Calculated properties

Within rev-vdW-DF2, Ta3SBr7 (Cm) (+1.5% uniaxial strain parallel to [010]) is found to have a reflectance at 589 nm of 24.57 %, a refractive index at 589 nm of 2.916, an extinction coefficient at 589 nm of 0.360, a refractive index at 193 nm of 2.558 and an extinction coefficient at 193 nm of 1.694.

YNiGe2 (Cmcm) was studied in MACE-MPA-0 (machine-learned potential), where its energy of formation equals -0.71 eV per atom.

Within DFT (LDA), SrMnCl4 (P2/m) (on the lattice of CaMnCl4) is found to have a largest spin moment on one atom of 4.394 μB.

Within HSEsol, AlAsO4 (C2221) (-2% biaxial strain in the (001) plane) is found to have a computed smallest direct gap of 6.155 eV.

Within HSE03+SOC, Zr5WZn2 (I4/mmm) is found to have a computed band gap of 0.00 eV.

Within rMS-RPBEl, Si (C2/m) is found to have a hole mass (harmonic mean over directions) of 0.276 m_e. Measurements on Si (phase not stated) find a hole mass of 0.16 m_e (lowest hole mass).

Within MACE-MPA-0 (machine-learned potential), ordered PbGe0.75Sn0.25 (Amm2) (external pressure of 1 GPa) is found to have a volume of 33.0 Å³ per atom.

Within hybrid DFT (HSE06), MgIrF6 (R-3) is found to have an energy of formation of -2.40 eV per atom.

Within mBEEF, TiWMn (I4mm) (remark: doubtful: the cell may not be fully relaxed) is found to have a density of states within about 0.2 eV of the Fermi level of 0.429 states/eV per atom and a mean Fermi velocity of 5.405 10⁵ m/s.

Within DFT (r2SCAN), BaPbSn2O6 (Pmm2) (under biaxial strain of -4.5% in the (010) plane, other dimensions fixed) is found to have a mean electron mass of 0.30 electron masses.

YInN2 (C2/m) was studied in DFT (r2SCAN), where its computed smallest direct gap equals 1.841 eV.

Cr5Ge3C (P63/mcm) (-2.4% uniaxial strain along [0001]) was studied in PBEsol+DMFT, where its largest lasting moment of a d shell in the paramagnet equals 0.585 μB, its largest instantaneous moment of a d shell equals 2.007 μB and its mass enhancement of the quasiparticles equals 1.528.

Hf2CoNi3Si4 (Cm) ([001]–[010] shear strain: +0.75%) was studied in DFT (r2SCAN), where its density of states within about 0.2 eV of the Fermi level equals 0.641 states/eV per atom, its energy relative to the unstrained cell equals 0.185 meV/atom and its shear stress equals 0.597 GPa.

Within PET-OMat-S (machine-learned potential), tetragonal Cu2CdGeSe4 ((001)-plane biaxial strain: +1%) is found to have a volume of 24.0 Å³ per atom.

Within PET-OMat-S (machine-learned potential), Hf2PdNiSi4 (Pm) is found to have an energy of formation of -0.43 eV per atom.

NbAg2 (Immm) was studied in hybrid DFT (HSE06), where its density of states within about 0.2 eV of the Fermi level equals 0.294 states/eV per atom.